DFT results

Crystal & Symmetry & System & Theory & Result \\
\hline
AlInNi$_2$Pt$_2$Ti$_2$ & P-4m2, no. 115 & - & r²SCAN & density of states within about 0.2 eV of the Fermi level 0.752 states/eV per atom \\
InAgScY & F-43m, no. 216 & - & WC & density of states within about 0.2 eV of the Fermi level 0.944 states/eV per atom; mean Fermi velocity 2.144 10⁵ m/s \\
CoP (cobalt monophosphide) & I4$_1$md, no. 109 & - & GGA-PBEsol & density of states within about 0.2 eV of the Fermi level 0.838 states/eV per atom; mean Fermi velocity 2.769 10⁵ m/s \\
Nb$_5$Hf$_2$ & R-3m, no. 166 & - & HSE & density of states within about 0.2 eV of the Fermi level 1.128 states/eV per atom \\
Ni3Sn & P63/mmc & +1.6% biaxial strain in the (10-10) plane & r2SCAN+rVV10 & density of states within about 0.2 eV of the Fermi level 0.600 states/eV per atom; energy relative to the unstrained cell 6.507 meV/atom; mean in-plane stress, positive in tension 5.147 GPa \\
CrIr3 & Pm-3m & +1.5% biaxial strain in the (110) plane & LAK & density of states within about 0.2 eV of the Fermi level 0.657 states/eV per atom; mean Fermi velocity 5.887 10⁵ m/s; spin polarisation near the Fermi level 42.78 %; largest spin moment on one atom 2.715 μB \\
Sc2ZnAl3 & R-3m & +0.75% biaxial strain in the (0001) plane & r2SCAN-L & density of states within about 0.2 eV of the Fermi level 0.703 states/eV per atom; energy relative to the unstrained cell 1.053 meV/atom; mean in-plane stress, positive in tension 1.639 GPa \\
AlCu$_4$Mg$_3$ & P4/mmm, no. 123 & - & HSE & density of states within about 0.2 eV of the Fermi level 0.220 states/eV per atom \\
SnGeSi & P3m1, no. 156 & - & LDA & density of states within about 0.2 eV of the Fermi level 0.026 states/eV per atom \\
B20 NiSi & P213 & - & LDA & density of states within about 0.2 eV of the Fermi level 0.325 states/eV per atom \\
HgZn$_4$O$_5$ & I4/m, no. 87 & - & BLYP & density of states within about 0.2 eV of the Fermi level 0.092 states/eV per atom \\
RuV & P4/mmm, no. 123 & - & revTPSS & density of states within about 0.2 eV of the Fermi level 1.576 states/eV per atom; mean Fermi velocity 3.085 10⁵ m/s \\
Sn$_3$AgAu$_4$ & Pmm2, no. 25 & - & r2SCAN+SOC & density of states within about 0.2 eV of the Fermi level 0.374 states/eV per atom \\
NbTiSe$_4$ & P2/m, no. 10 & +2% equibiaxial strain in (001), other strain components zero & r2SCAN+D3(BJ) & density of states within about 0.2 eV of the Fermi level 0.509 states/eV per atom; energy relative to the unstrained cell 8.187 meV/atom; mean in-plane stress, positive in tension 2.909 GPa \\
SnInAg$_2$Sb$_2$ & R3m, no. 160 & - & rev-vdW-DF2 & density of states within about 0.2 eV of the Fermi level 0.444 states/eV per atom \\
SnMnMg & P4/nmm, no. 129 & - & TM & density of states within about 0.2 eV of the Fermi level 0.606 states/eV per atom; spin polarisation near the Fermi level -33.56 %; largest spin moment on one atom 3.546 μB \\